DFT results

Within MS-PBEl, SrCaPt6Ga4 (P6/mmm) is found to have a ΔE_mix vs. P6/mmm SrPt3Ga2 and P6/mmm CaPt3Ga2 of 1.041 meV per atom.